DFT results

Compound & Symmetry & Case & Theory & Remark & Result & lab value \\
\hline
W2MnSi & Fm-3m, #225 & - & MACE-MPA-0 (machine-learned potential) & not the ground state & C11 191.2 GPa; C12 220.2 GPa; C44 38.40 GPa & - \\
TaMoN2 & Imm2, #44 & - & PET-OMat-S (machine-learned potential) & - & formation energy per atom -0.84 eV per atom & - \\
GdCuInO4 & I4mm, #107 & at 4 GPa & PBEsol & - & (V − V0)/V0 -2.443 % & - \\
B1 gallium monophosphide & - & - & r2SCAN & doubtful: it includes the strain energy of another functional's geometry & formation energy per atom -0.02 eV per atom & GaP (F-43m): formation enthalpy = -101 kJ/mol \\
LiZnSb & P4/nmm & - & PBE & - & cell volume per atom 21.0 A^3/atom & - \\
TlBiSe2 & R-3m & +2% biaxial strain in the (0001) plane, other dimensions held & r2SCAN+rVV10 & - & strain-induced change in total energy 7.090 meV per atom; mean biaxial stress (tension positive) 1.891 GPa & - \\
Heusler Co2MnSi & - & on the lattice of Co2MnGa & r2SCAN & - & C12 134.2 GPa; C44 139.7 GPa; largest local spin magnetic moment μ_spin 3.156 μ_B; Poisson's ratio (Hill) 0.252; longitudinal sound velocity vl (polycrystalline) 6.761 km/s; polycrystalline transverse sound velocity 3.892 km/s & unstrained Co2MnSi (L21, Fm-3m): ordered moment = 3.6 μB (for Mn) \\
Hf2Nb & P-3m1, #164 & at 1 GPa & PET-OMAD-S (machine-learned potential) & - & cell volume per atom 20.2 A^3/atom & - \\
Sr2InSbN4 & C2/m, #12 & - & PET-OMat-S (machine-learned potential) & - & cell volume per atom 14.9 A^3/atom & - \\
TiS & P63/mmc & - & r2SCAN & - & electronic density of states near the Fermi level (within about 0.2 eV) 0.584 states/eV per atom; Fermi velocity averaged over the Fermi surface 2.739 10⁵ m/s & - \\
BiIn3O6 & R3, #146 & -1% biaxial strain in the (0001) plane & PBEsol & - & (0001) out-of-plane strain 1.255 % & - \\
ordered Sn0.5Si1.5GeC & Cmm2, #35 & - & GFN1-xTB (tight binding) & - & electronic density of states near the Fermi level (within about 0.2 eV) 0.265 states/eV per atom & - \\
Cd4SeTe3 & Cm & +2.4% biaxial strain in the (100) plane & r2SCAN & - & cell volume per atom 34.6 A^3/atom & - \\
Ir2GeSi & P21 & - & PET-OMat-S (machine-learned potential) & - & formation energy per atom -0.35 eV per atom & - \\
InH2F & P4/mmm & +1.5% uniaxial strain along [001], other dimensions held & optB86b-vdW & - & electronic density of states near the Fermi level (within about 0.2 eV) 0.068 states/eV per atom & - \\
ordered Al0.5InGa0.5O3 & P-6m2, #187 & - & PBE & doubtful & hole eff. mass (directional harmonic avg.) 1.914 m_e & - \\